Formula & Space group & Functional & Result \\
\hline
NaY3Sc4Si3Te & P4/nmm & r2SCAN & volume 23.7 Å³ per atom \\
In3AlSb2As2 & P2221 & the study of doping limits (r2SCAN+rVV10, against HSE06's band edges) & p-type doping limit above the valence-band top -0.47 eV; n-type doping limit below the conduction-band bottom -0.52 eV \\
lead vanadium oxide (PbV$_{2}$O$_{6}$) & C2/m & PBEsol & mean surface energy of the equilibrium shape 0.34 J/m²; share of the equilibrium shape on its main form of face 40 %; flatness of the equilibrium shape 1.58; elongation of the equilibrium shape 1.04; sphericity of the equilibrium shape 0.86; formation energy of a 5 nm particle -2.113 eV per atom \\
copper antimonide (CuSb) & P6$_{3}$/mmc & r2SCAN & Young's modulus 71 GPa \\